Calculations on O substituting for Te in free-standing monolayer 2H-MoTe₂ with HSE06 (remark: such sites, shapes and spins missed their lab check) yield a N_↑ − N_↓ (q = 0) of 0.0 μ_B, a shortest O–Mo interatomic distance at charge 0 of 2.04 Å, a net atomic charge of O from Bader analysis, charge state 0 of -1.13 e, a shortest O–Mo interatomic distance at charge -1 of 2.04 Å and a net atomic charge of O from Bader analysis, charge state -1 of -1.12 e.
With HSE06, we obtain for an interstitial atom of Se sitting inside the free-standing Janus 2H-WSSe monolayer (remark: the same atoms are lower as another defect; may be a broken-symmetry spin state; such sites, shapes and spins missed their lab check) a N_↑ − N_↓ (q = -1) of 1 μ_B and a N_↑ − N_↓ (q = -2) of 0.0 μ_B.
Calculations on an O vacancy near the interface of amorphous Al₂O₃ on bixbyite In₂O₃(001) (0.0 Å into the bixbyite In2O3 from interface 1, at a site bonded to 1 Al + 2 In) with HSE06 (remark: one site in one model) yield a total spin magnetization in charge state 0 of 0.00 μ_B and a d_min(Al-In) across the vacancy, q = 0 of 2.71 Å.
With HSE06, we obtain for a silicon vacancy near the interface between SiO₂ and Si₀.₇₅Ge₀.₂₅(001) strained to the Si lattice (3.3 Å into Si₀.₇₅Ge₀.₂₅ from interface 2, local environment 1 Ge + 3 Si) (remark: one site in one model) a total spin magnetization in charge state +1 of 1 μ_B, a closest Si–Si distance across the vacancy at charge +1 of 2.63 Å and a max. Hirshfeld spin per atom (Si, q = +1) of 0.47 μ_B.
With HSE06, we obtain for a C dangling bond back-bonded to three Si atoms near the interface of SiO₂ on the polar faces of 4H-SiC (model 4) (at a depth of 1.0 Å in 4H-SiC, measured from interface 2 between its C face (0001̄) and SiO₂) (remark: one site in one model) a total spin magnetization in charge state -1 of 0.00 μ_B, a length of the shortest bond formed by the C atom, with Si, charge state -1 of 1.785 Å and a q_IAO(C), charge state -1 of -1.20 e.
With HSE06, we obtain for Se-decorated O vacancy near the interface of amorphous SiO₂ on amorphous InGaZnO₄ (interface model 2) (depth in a-InGaZnO₄ = 1.2 Å, relative to interface 1) (remark: one site in one model) a total spin magnetization in charge state +1 of 1 μ_B, a length of the shortest bond formed by the Se atom, with Zn, charge state +1 of 2.317 Å, a q_IAO(Se), charge state +1 of -0.40 e and a max. Hirshfeld spin per atom (Se, q = +1) of 0.60 μ_B.
Calculations on P substitutional at the S site of freestanding single-layer 1T-PtS₂ with HSE06 (remark: such sites, shapes and spins missed their lab check) yield a N_↑ − N_↓ (q = +1) of 0.0 μ_B, a shortest P–Pt interatomic distance at charge +1 of 2.24 Å, a net atomic charge of P from Bader analysis, charge state +1 of 0.56 e, a N_↑ − N_↓ (q = 0) of 1 μ_B, a shortest P–Pt interatomic distance at charge 0 of 2.30 Å and a net atomic charge of P from Bader analysis, charge state 0 of 0.38 e.
Calculations on H-decorated O vacancy near the interface of amorphous Al₂O₃ on amorphous In₃GaZn₂O₈ (depth in a-In₃GaZn₂O₈ = 2.6 Å, relative to interface 1) with HSE06 (remark: one site in one model; the passivant doesn't stay bonded at the defect) yield a total spin magnetization in charge state +2 of 1 μ_B, a length of the shortest bond formed by the H atom, with O, charge state +2 of 0.982 Å, a q_IAO(H), charge state +2 of 0.37 e and a max. Hirshfeld spin per atom (In, q = +2) of 0.52 μ_B.